First-principles data

(11-20)-oriented trigonal CsTlTe surface (P3m1), film 14.9 angstroms in thickness | PBEsol | theoretical smallest direct gap 1.136 eV
BaAl2B2O7 (R32) | MACE-MPA-0+D3(BJ) (machine-learned potential) | volume 15.1 Å³ per atom
HfW2RuO8 (Cmm2), (010) surface, 6.9 Å film | HSE06 | theoretical band gap 0.00 eV
orthorhombic RhPt3In (Cmcm) | PBEsol | volume 15.5 Å³ per atom
rhombohedral CuSiAsS (R3m) | v2-sregTM (remark: doubtful: the gap is so narrow that the bands may be inverted) | hole mass (harmonic mean over directions) 0.373 m_e
rhombohedral La2Y3 (R-3m) | PET-OMAD-S (machine-learned potential) (remark: without LO-TO splitting) | highest zone-center phonon frequency 113 cm⁻¹
Au2Ag3 (C2/m), (001) surface, 4.5 Å film | MS1 (remark: doubtful: it includes the strain energy of another functional's geometry) | surface energy 1.07 J/m²
(110)-oriented cubic HfMnIr2 surface (Fm-3m), film 8.9 angstroms in thickness | HSE06 | net magnetic moment 1.19 μB per atom
tetragonal CsRbBrI (P4/mmm), tellurium replacing iodine (Te_I), x_Te = 25% | LDA | net spin moment of the cell 1 μB | largest spin moment on one atom 0.341 μB
rhombohedral Zr3N2 (R-3c), lead replacing zirconium (Pb_Zr), x_Pb = 16.7% | r²SCAN | lattice constant c 15.96 Å | mean distance from the doped site to its 4 nearest neighbours 2.762 Å | change in volume per atom 6.528 %
G-phase MnAl12, silicon replacing manganese (Si_Mn), site fraction 1/4 | rSCAN | density of states within about 0.4 eV of the Fermi level 0.375 states/eV per atom
Ti3MoCo2, slab model of the (101) surface, ~9 Å slab cut parallel to {310} of the cubic parent structure, with Ir occupying the outermost Co sites | PBEsol | work function 4.30 eV
cubic Y6PbGeC2 (Fm-3m) | r²SCAN | volume 23.0 Å³ per atom
BiSbSeTe2 (Cm) | PET-OMat-S+D3(BJ) (machine-learned potential) | formation energy -0.21 eV per atom
(001)-oriented monoclinic HgSn3SbAs surface (P21/m), film 8.9 angstroms in thickness | BEEF-vdW | density of states within about 0.2 eV of the Fermi level 0.507 states/eV per atom
monoclinic Ga2B3P5 (Cm) | HSE06 | median energy of the optical transitions 6.055 eV
hexagonal Ba3Ga2Al3 (P63/mmc), copper replacing gallium (Cu_Ga), site fraction 1/8 | r²SCAN | density of states within about 0.4 eV of the Fermi level 0.413 states/eV per atom
triclinic CaCrP2O7 (P-1), neutral oxygen vacancy (V_O) (site 1 of 7), 44-atom host supercell | rMS-RPBEl (remark: not the ground state) | net spin moment of the cell 16 μB | largest spin moment on one atom 3.733 μB
D024 TiPt3, magnesium replacing titanium (Mg_Ti) (site 2 of 2), site fraction 1/12 | r2SCAN+SOC | substitution energy 0.44 eV
Zn3PBrI2 (Pm), Ga substituting for Zn (site 3 of 3), 1 in 12 | r²SCAN | lattice constant a 6.885 Å | lattice constant b 4.068 Å | lattice constant c 7.259 Å | mean distance from the doped site to its 2 nearest neighbours 2.384 Å | change in volume per atom 1.685 %
tetragonal Ag9In2Bi (P4/mmm), neutral native indium interstitial (In_i), pure-element reservoirs, 24-atom supercell | PBEsol (remark: doubtful: the cell, or its vacuum, may be too small for this result) | formation energy 2.05 eV
ZrCo2P2 (I4/mmm) | MACE-MPA-0 (machine-learned potential) | formation energy -0.91 eV per atom
KAsF6 (C2/m), (010) surface, 11.5 Å film | PBEsol | electron affinity 3.96 eV
monoclinic In5Al3Sb8 (Cm), neutral native antimony interstitial (Sb_i), pure-element reservoirs, 48-atom supercell | AM05 (remark: doubtful: it includes the strain energy of another functional's geometry) | formation energy 2.11 eV
orthorhombic Bi2S2Se (Immm) | PBEsol | lattice constant a 4.069 Å | lattice constant b 5.532 Å | lattice constant c 13.07 Å | density 6.335 g/cm³ | mean distance to the nearest neighbour 2.811 Å | shortest distance between two atoms 2.786 Å
(100)-oriented tetragonal BaNbRhAs2 surface (I-4m2), film 12.2 angstroms in thickness | HSE06 | work function 3.97 eV
(100)-oriented tetragonal InGa4Sb5 surface (I-4), film 14.7 angstroms in thickness | r²SCAN | ionization potential 4.86 eV
(001)-oriented orthorhombic Ti5Ru6As surface (Immm), film 12.9 angstroms in thickness | PBEsol | density of states within about 0.2 eV of the Fermi level 0.652 states/eV per atom
(010)-oriented orthorhombic Ca2Ni surface (Pnma), film 3.9 angstroms in thickness | r²SCAN | density of states within about 0.2 eV of the Fermi level 0.812 states/eV per atom
Cu2SnBi (P-3m1) | MACE-MPA-0 (machine-learned potential) | volume 20.6 Å³ per atom
tetragonal Ir2ZnAl (P4/mmm), neutral antisite aluminum on the zinc sublattice (Al_Zn), 32-atom host supercell | TM | density of states within about 0.4 eV of the Fermi level 0.253 states/eV per atom
trigonal MgZn3Se3Te (P3m1), bismuth replacing tellurium (Bi_Te), site fraction 1/4 | HSE06 | theoretical gap between filled and empty levels 0.000 eV